compound	symmetry	system	functional	remark	result
211 MAX phase vanadium aluminum carbide	-	Cr atom occupying a vanadium lattice site (Cr_{V}), 1 in 16	mBEEF	-	mean density of states in a window of roughly ±0.4 eV centred on E_F 0.563 states/eV per atom
ZrNbMn4	F-43m	neutral missing Nb atom (VNb), 24-atom cell, from the pure elements	rMS-RPBEl	doubtful: it includes the strain energy of another functional's geometry	defect formation enthalpy ΔH_f 3.96 eV